DFT results

Task: estimate the r2SCAN+rVV10 with PBEsol's Born charges and ε∞ result for rutile-structured TiO$_2$ with Ti-site co-substitution of 1 Al and 1 Sb per 16-f.u. supercell (lowest arrangement found, stress-free, space group Fmm2, the ideal rutile cell's axes a ≤ b, single domain at 0 K and fixed strain) (remark: this method missed its lab check; functionals disagree over twofold along one direction; the cell is polar, so this may be a frozen ferroelectric's response; undoped rutile TiO2 comes out much too soft).
Answer: mean zero-frequency dielectric permittivity ε(0) 204, static dielectric constant along a 172, b-axis static k value 172 and static permittivity ε$_c$ 266

Task: estimate the HSE06 result for (Al, P)-codoped t-HfO$_2$ (P42/nmc) with dopants on 6.25% and 6.25% of cation sites, respectively (no applied stress, one SQS realization with cell contents Hf$_{28}$Al$_2$P$_2$O$_{64}$) (remark: the same calculation in r2SCAN+rVV10 missed its lab check; the tetragonal cell is distorted, and is tetragonal only on average).
Answer: ε$_r$^S (static, mean) 26.6, minimum principal value of the static relative permittivity tensor at fixed strain 19.4, ε$_2$^S (static, ε$_1$^S ≤ ε$_2$^S ≤ ε$_3$^S, principal values) 27.6 and highest principal static relative permittivity at constant strain 32.9

Q: What does r²SCAN give for Hf$_{0.5}$Zr$_{0.5}$O$_2$ in the tetragonal P42/nmc structure with Al replacing 12.5% of the cations and F replacing 6.25% of the anions (no applied stress, one SQS realization with cell contents Hf$_{14}$Zr$_{14}$Al$_4$O$_{60}$F$_4$) (remark: the same calculation in r2SCAN+rVV10 missed its lab check; the tetragonal cell is distorted, and is tetragonal only on average)?
A: The ε$_r$^S (static, mean) is 33.1, the minimum principal value of the static relative permittivity tensor at fixed strain is 18.1, the ε$_2$^S (static, ε$_1$^S ≤ ε$_2$^S ≤ ε$_3$^S, principal values) is 32.1 and the highest principal static relative permittivity at constant strain is 49.2.

Task: estimate the PBEsol result for anatase TiO$_2$:Te (1 Te_Ti per 8 f.u.) (stress-free, space group Cm, the ideal anatase cell's axes a ≤ b, single domain at 0 K and fixed strain) (remark: the same calculation in r2SCAN+rVV10 missed its lab check; functionals disagree on whether it's polar; the cell is polar, so this may be a frozen ferroelectric's response; the gap is narrow, which makes responses unsure).
Answer: mean zero-frequency dielectric permittivity ε(0) 69.5, static dielectric constant along a 87.5, b-axis static k value 82.3 and static permittivity ε$_c$ 38.6

Task: estimate the HSE06 result for tetragonal P42/nmc ZrO$_2$ with Mn substituting 6.25% of the cation sites and charge-compensating vacancies on 3.12% of the O sites (no applied stress, one SQS realization with cell contents Zr$_{30}$Mn$_2$O$_{62}$) (remark: the same calculation in r2SCAN+rVV10 missed its lab check).
Answer: ε$_r$^S (static, mean) 41.9, minimum principal value of the static relative permittivity tensor at fixed strain 20.7, ε$_2$^S (static, ε$_1$^S ≤ ε$_2$^S ≤ ε$_3$^S, principal values) 50.0 and highest principal static relative permittivity at constant strain 55.1

Q: What does LDA give for monoclinic (P21/c) ZrO2 with Mo on 12.5% of the cation sites and compensating vacancies on 6.25% of the cation sites (stress-free, one quasi-random Zr26Mo4O64 cell)?
A: The ε$_r$^S (static, mean) is 21.2, the minimum principal value of the static relative permittivity tensor at fixed strain is 17.3, the ε$_2$^S (static, ε$_1$^S ≤ ε$_2$^S ≤ ε$_3$^S, principal values) is 23.1 and the highest principal static relative permittivity at constant strain is 23.4.

Q: What does PBEsol give for monoclinic (P21/c) HfO2 (clamped to the polar phase's (001) plane at -1% biaxial strain, in its own lowest orientation) (remark: not checked against measurements)?
A: The ε$_r$^S (static, mean) is 17.7, the ε$_⊥$ at constant strain (long axis ∥ film normal, twofold axis in the film plane) is 15.0, the ε$_∞$ (mean) is 4.98, the minimum principal value of the static relative permittivity tensor at fixed strain is 14.6, the ε$_2$^S (static, ε$_1$^S ≤ ε$_2$^S ≤ ε$_3$^S, principal values) is 18.8 and the highest principal static relative permittivity at constant strain is 19.8.

Q: What does LDA give for perovskite (SrTiO$_3$)_8 containing 4 substitutional Ba at Sr positions (one quasi-random cell, (001) film at +1% biaxial strain, space group Ama2, pseudocubic axes a ≤ b, single domain at 0 K and fixed strain) (remark: the same calculation in r2SCAN+rVV10 missed its lab check; for one orientation of the dopants; the cell is polar, so this may be a frozen ferroelectric's response; omits the quantum motion that keeps real SrTiO3 non-polar)?
A: The mean zero-frequency dielectric permittivity ε(0) is 125, the static relative permittivity along the film normal is 212, the static dielectric constant along a is 80.7, the b-axis static k value is 80.7 and the static permittivity ε$_c$ is 212.

Q: What does PBEsol give for perovskite (SrTiO$_3$)_8 containing 4 substitutional Ba at Sr positions (one quasi-random cell, (001) film clamped to the lattice of LaNiO3, space group P42mc, pseudocubic axes a ≤ b, single domain at 0 K and fixed strain) (remark: the same calculation in r2SCAN+rVV10 missed its lab check; functionals give different forms of the perovskite cell; for one orientation of the dopants; the cell is polar, so this may be a frozen ferroelectric's response; omits the quantum motion that keeps real SrTiO3 non-polar)?
A: The mean zero-frequency dielectric permittivity ε(0) is 37.0, the static relative permittivity along the film normal is 18.6, the static dielectric constant along a is 46.3, the b-axis static k value is 46.3 and the static permittivity ε$_c$ is 18.6.

Q: What does HSE06 give for ZrO$_2$:Sn (3.12 cat%) in the monoclinic P21/c phase (no applied stress, one SQS realization with cell contents Zr$_{31}$SnO$_{64}$)?
A: The ε$_r$^S (static, mean) is 19.3, the minimum principal value of the static relative permittivity tensor at fixed strain is 16.1, the ε$_2$^S (static, ε$_1$^S ≤ ε$_2$^S ≤ ε$_3$^S, principal values) is 19.9 and the highest principal static relative permittivity at constant strain is 21.7.

Task: estimate the PBEsol result for tetragonal P42/nmc HfO$_2$ with In substituting 12.5% of the cation sites and charge-compensating vacancies on 3.12% of the O sites (no applied stress, one SQS realization with cell contents Hf$_{28}$In$_4$O$_{62}$) (remark: the same calculation in r2SCAN+rVV10 missed its lab check; the tetragonal cell is distorted, and is tetragonal only on average; the cell is held, and may deform if free).
Answer: ε$_r$^S (static, mean) 33.8, minimum principal value of the static relative permittivity tensor at fixed strain 23.4, ε$_2$^S (static, ε$_1$^S ≤ ε$_2$^S ≤ ε$_3$^S, principal values) 35.7 and highest principal static relative permittivity at constant strain 42.3

Q: What does LDA give for polar orthorhombic (Pca21) HfO2 with Sn on 6.25% of the cation sites and uncompensated vacancies on 3.12% of the O sites (stress-free, one quasi-random Hf30Sn2O62 cell) (remark: not checked against measurements)?
A: The ε$_r$^S (static, mean) is 22.3, the ε$_∞$ (mean) is 5.38, the static dielectric constant along the long a axis at fixed strain is 20.3, the static relative permittivity ε$_r$ along the b axis at constant strain is 23.9 and the static dielectric tensor component ε$_{33}$ at fixed strain, with 3 along the polar axis c is 22.6.

Task: estimate the LDA result for the monoclinic polymorph of Hf$_{0.5}$Zr$_{0.5}$O$_2$ (space group P21/c) (in-plane cell vectors of the polar phase's (101) plane scaled by -1% biaxial strain, own orientation of lowest energy, one special quasi-random Hf$_{16}$Zr$_{16}$O$_{64}$ cell) (remark: not checked against measurements; the monoclinic phase is strongly distorted).
Answer: ε$_r$^S (static, mean) 30.2, static permittivity normal to the film (at fixed strain, with its long axis at about 45° to the film's normal, its twofold axis in the film's plane and the normal within its acute angle) 25.8, ε$_∞$ (mean) 5.13, minimum principal value of the static relative permittivity tensor at fixed strain 16.7, ε$_2$^S (static, ε$_1$^S ≤ ε$_2$^S ≤ ε$_3$^S, principal values) 25.0 and highest principal static relative permittivity at constant strain 48.9

Q: What does PBEsol give for rutile TiO2 with 3 Te for Ti in 8 formula units (one quasi-random cell, stress-free, space group C2, the ideal rutile cell's axes a ≤ b, single domain at 0 K and fixed strain) (remark: the same calculation in r2SCAN+rVV10 missed its lab check; the cell is polar, so this may be a frozen ferroelectric's response; undoped rutile TiO2 comes out much too soft)?
A: The mean zero-frequency dielectric permittivity ε(0) is 61.1, the static dielectric constant along a is 45.6, the b-axis static k value is 45.6 and the static permittivity ε$_c$ is 92.2.

Q: What does PBEsol give for tetragonal P42/nmc ZrO$_2$ with Al substituting 6.25% of the cation sites and charge-compensating vacancies on 1.56% of the O sites (in-plane cell vectors of the polar phase's (001) plane scaled by -3% biaxial strain, own orientation of lowest energy, one special quasi-random Zr$_{30}$Al$_2$O$_{63}$ cell) (remark: the same calculation in r2SCAN+rVV10 missed its lab check)?
A: The ε$_r$^S (static, mean) is 37.8, the static dielectric constant ε$_{33}$ along the film normal (fixed strain, 4-fold axis along the normal) is 19.8, the minimum principal value of the static relative permittivity tensor at fixed strain is 19.8, the ε$_2$^S (static, ε$_1$^S ≤ ε$_2$^S ≤ ε$_3$^S, principal values) is 39.9 and the highest principal static relative permittivity at constant strain is 53.6.

Task: estimate the r²SCAN result for P42/nmc tetragonal HfO$_2$ containing 6.25% cerium on the metal sites (in-plane cell vectors of the polar phase's (111) plane scaled by 0% biaxial strain, own orientation of lowest energy, one special quasi-random Hf$_{30}$Ce$_2$O$_{64}$ cell) (remark: the same calculation in r2SCAN+rVV10 missed its lab check; functionals disagree widely).
Answer: ε$_r$^S (static, mean) 119.1, clamped out-of-plane static dielectric constant, with the fourfold axis tilted about 55° from the normal 140.2, minimum principal value of the static relative permittivity tensor at fixed strain 18.3, ε$_2$^S (static, ε$_1$^S ≤ ε$_2$^S ≤ ε$_3$^S, principal values) 134.0 and highest principal static relative permittivity at constant strain 205.1

Task: estimate the HSE06 result for (Sc, V)-codoped t-ZrO$_2$ (P42/nmc) with dopants on 9.38% and 9.38% of cation sites, respectively (no applied stress, one SQS realization with cell contents Zr$_{26}$Sc$_3$V$_3$O$_{64}$) (remark: the same calculation in r2SCAN+rVV10 missed its lab check; the tetragonal cell is distorted, and is tetragonal only on average; the cell is held, and may deform if free).
Answer: ε$_r$^S (static, mean) 40.6, minimum principal value of the static relative permittivity tensor at fixed strain 22.1, ε$_2$^S (static, ε$_1$^S ≤ ε$_2$^S ≤ ε$_3$^S, principal values) 44.4 and highest principal static relative permittivity at constant strain 55.4

Task: estimate the r2SCAN+rVV10 result for tetragonal P42/nmc ZrO$_2$ with Sc substituting 6.25% of the cation sites and charge-compensating vacancies on 1.56% of the O sites (in-plane cell vectors of the polar phase's (001) plane scaled by -1% biaxial strain, own orientation of lowest energy, one special quasi-random Zr$_{30}$Sc$_2$O$_{63}$ cell) (remark: this method missed its lab check).
Answer: ε$_r$^S (static, mean) 41.2, zero-frequency out-of-plane permittivity, strain-clamped, with in-plane fourfold axis 53.9, minimum principal value of the static relative permittivity tensor at fixed strain 19.2, ε$_2$^S (static, ε$_1$^S ≤ ε$_2$^S ≤ ε$_3$^S, principal values) 49.1 and highest principal static relative permittivity at constant strain 55.4

Task: estimate the HSE06 result for tetragonal (P42/nmc) HfO$_2$ co-doped with Gd on 12.5% and Ce on 6.25% of the cation sites, with compensating vacancies on 3.12% of the O sites (no applied stress, one SQS realization with cell contents Hf$_{26}$Gd$_4$Ce$_2$O$_{62}$) (remark: the same calculation in r2SCAN+rVV10 missed its lab check; the tetragonal cell is distorted, and is tetragonal only on average).
Answer: ε$_r$^S (static, mean) 29.0, minimum principal value of the static relative permittivity tensor at fixed strain 24.7, ε$_2$^S (static, ε$_1$^S ≤ ε$_2$^S ≤ ε$_3$^S, principal values) 26.6 and highest principal static relative permittivity at constant strain 35.8

Q: What does HSE06 give for the polar orthorhombic Pca2_1 phase of HfO$_2$ with 12.5% of its cations replaced by Y clustered on neighbouring sites and 3.12% of its O sites vacant for charge compensation (unstrained Hf$_{28}$Y$_4$O$_{62}$ supercell)?
A: The ε$_r$^S (static, mean) is 24.4, the static dielectric constant along the long a axis at fixed strain is 20.1, the static relative permittivity ε$_r$ along the b axis at constant strain is 23.4 and the static dielectric tensor component ε$_{33}$ at fixed strain, with 3 along the polar axis c is 29.7.

Task: estimate the LDA result for HfO$_2$ in the tetragonal P42/nmc structure with Nb replacing 6.25% of the cations and N replacing 3.12% of the anions (no applied stress, one SQS realization with cell contents Hf$_{30}$Nb$_2$O$_{62}$N$_2$) (remark: the same calculation in r2SCAN+rVV10 missed its lab check; the cell is held, and may deform if free; functionals disagree widely).
Answer: ε$_r$^S (static, mean) 55.7, minimum principal value of the static relative permittivity tensor at fixed strain 18.9, ε$_2$^S (static, ε$_1$^S ≤ ε$_2$^S ≤ ε$_3$^S, principal values) 72.8 and highest principal static relative permittivity at constant strain 75.3

Task: estimate the r2SCAN+rVV10 result for polar orthorhombic (Pca21) HfO2 with Si on 6.25% of the cation sites, with the dopants filling adjacent cation planes in turn, normal to the polar phase's b axis (stress-free, Hf30Si2O64 cell) (remark: linear only in small fields).
Answer: ε$_r$^S (static, mean) 24.4, static dielectric constant along the long a axis at fixed strain 19.8, static relative permittivity ε$_r$ along the b axis at constant strain 25.3 and static dielectric tensor component ε$_{33}$ at fixed strain, with 3 along the polar axis c 28.1

Task: estimate the PBEsol result for samarium-doped HfO$_2$ in the polar Pca2_1 phase, Sm on 12.5% of cation sites with compensating V_O on 3.12% of O sites (no applied stress, one SQS realization with cell contents Hf$_{28}$Sm$_4$O$_{62}$).
Answer: ε$_r$^S (static, mean) 23.7, static dielectric constant along the long a axis at fixed strain 20.8, static relative permittivity ε$_r$ along the b axis at constant strain 24.4 and static dielectric tensor component ε$_{33}$ at fixed strain, with 3 along the polar axis c 26.1

Task: estimate the r2SCAN+rVV10 result for tetragonal P42/nmc Hf$_{0.5}$Zr$_{0.5}$O$_2$ with Mn substituting 9.38% of the cation sites and charge-compensating vacancies on 4.69% of the O sites (no applied stress, one SQS realization with cell contents Zr$_{15}$Hf$_{14}$Mn$_3$O$_{61}$) (remark: this method missed its lab check; the tetragonal cell is distorted, and is tetragonal only on average; linear only in small fields).
Answer: ε$_r$^S (static, mean) 31.2, minimum principal value of the static relative permittivity tensor at fixed strain 27.5, ε$_2$^S (static, ε$_1$^S ≤ ε$_2$^S ≤ ε$_3$^S, principal values) 30.7 and highest principal static relative permittivity at constant strain 35.5

Q: What does LDA give for tetragonal (P42/nmc) HfO2 with Gd on 6.25% of the cation sites and compensating vacancies on 1.56% of the O sites (clamped to the polar phase's (001) plane at +2% biaxial strain, in its own lowest orientation, one quasi-random Hf30Gd2O63 cell) (remark: the same calculation in r2SCAN+rVV10 missed its lab check; the tetragonal cell is distorted, and is tetragonal only on average)?
A: The ε$_r$^S (static, mean) is 28.8, the zero-frequency out-of-plane permittivity, strain-clamped, with in-plane fourfold axis is 27.0, the minimum principal value of the static relative permittivity tensor at fixed strain is 17.7, the ε$_2$^S (static, ε$_1$^S ≤ ε$_2$^S ≤ ε$_3$^S, principal values) is 26.5 and the highest principal static relative permittivity at constant strain is 42.2.

Q: What does r2SCAN+rVV10 give for m-HfO$_2$ (space group P21/c) with substitutional La at 6.25% and Y at 6.25% of cation sites plus charge-compensating vacancies at 3.12% of O sites (no applied stress, one SQS realization with cell contents Hf$_{28}$La$_2$Y$_2$O$_{62}$)?
A: The ε$_r$^S (static, mean) is 18.5, the minimum principal value of the static relative permittivity tensor at fixed strain is 15.8, the ε$_2$^S (static, ε$_1$^S ≤ ε$_2$^S ≤ ε$_3$^S, principal values) is 19.3 and the highest principal static relative permittivity at constant strain is 20.4.

Q: What does r2SCAN+rVV10 give for (Ba, Mo)-codoped t-ZrO$_2$ (P42/nmc) with dopants on 6.25% and 6.25% of cation sites, respectively (no applied stress, one SQS realization with cell contents Zr$_{28}$Ba$_2$Mo$_2$O$_{64}$) (remark: this method missed its lab check; the tetragonal cell is distorted, and is tetragonal only on average)?
A: The ε$_r$^S (static, mean) is 41.7, the minimum principal value of the static relative permittivity tensor at fixed strain is 24.6, the ε$_2$^S (static, ε$_1$^S ≤ ε$_2$^S ≤ ε$_3$^S, principal values) is 42.1 and the highest principal static relative permittivity at constant strain is 58.4.

Q: What does PBEsol give for the Ruddlesden-Popper phase Sr$_4$Ti$_3$O$_{10}$ with 1 Sn substituted for Ti in a cell of 2 formula units (stress-free, space group C2/m, the ideal Ruddlesden-Popper cell's axes a ≤ b, single domain at 0 K and fixed strain) (remark: the same calculation in r2SCAN+rVV10 missed its lab check)?
A: The mean zero-frequency dielectric permittivity ε(0) is 114, the static dielectric constant along a is 149, the b-axis static k value is 150 and the static permittivity ε$_c$ is 43.0.

Q: What does r²SCAN give for tetragonal P42/nmc ZrO$_2$ with Gd substituting 6.25% of the cation sites and charge-compensating vacancies on 1.56% of the O sites (no applied stress, one SQS realization with cell contents Zr$_{30}$Gd$_2$O$_{63}$) (remark: the same calculation in r2SCAN+rVV10 missed its lab check)?
A: The ε$_r$^S (static, mean) is 47.8, the minimum principal value of the static relative permittivity tensor at fixed strain is 21.0, the ε$_2$^S (static, ε$_1$^S ≤ ε$_2$^S ≤ ε$_3$^S, principal values) is 59.7 and the highest principal static relative permittivity at constant strain is 62.7.

Task: estimate the HSE06 result for tetragonal P42/nmc Hf$_{0.5}$Zr$_{0.5}$O$_2$ with Tb substituting 12.5% of the cation sites and charge-compensating vacancies on 3.12% of the O sites (no applied stress, one SQS realization with cell contents Hf$_{14}$Zr$_{14}$Tb$_4$O$_{62}$) (remark: the same calculation in r2SCAN+rVV10 missed its lab check; the tetragonal cell is distorted, and is tetragonal only on average; nearer to cubic than to tetragonal).
Answer: ε$_r$^S (static, mean) 30.2, minimum principal value of the static relative permittivity tensor at fixed strain 25.5, ε$_2$^S (static, ε$_1$^S ≤ ε$_2$^S ≤ ε$_3$^S, principal values) 30.7 and highest principal static relative permittivity at constant strain 34.4

Task: estimate the LDA result for tetragonal (P42/nmc) Hf0.5Zr0.5O2 with Ge on 6.25% of the cation sites (clamped to the polar phase's (111) plane at -2% biaxial strain, in its own lowest orientation, one quasi-random Hf15Zr15Ge2O64 cell) (remark: the same calculation in r2SCAN+rVV10 missed its lab check; the tetragonal cell is distorted, and is tetragonal only on average).
Answer: ε$_r$^S (static, mean) 31.4, clamped out-of-plane static dielectric constant, with the fourfold axis tilted about 55° from the normal 34.3, minimum principal value of the static relative permittivity tensor at fixed strain 19.6, ε$_2$^S (static, ε$_1$^S ≤ ε$_2$^S ≤ ε$_3$^S, principal values) 33.7 and highest principal static relative permittivity at constant strain 40.9

Q: What does PBEsol give for rutile TiO2 with 1 Zn for Ti and 1 W for Ti in 8 formula units (lowest arrangement found, stress-free, space group P1, the ideal rutile cell's axes a ≤ b, single domain at 0 K and fixed strain) (remark: the same calculation in r2SCAN+rVV10 missed its lab check; a very soft mode makes the permittivity uncertain along one axis; functionals give different space groups; the cell is polar, so this may be a frozen ferroelectric's response; undoped rutile TiO2 comes out much too soft)?
A: The mean zero-frequency dielectric permittivity ε(0) is 216, the static dielectric constant along a is 270, the b-axis static k value is 290 and the static permittivity ε$_c$ is 88.3.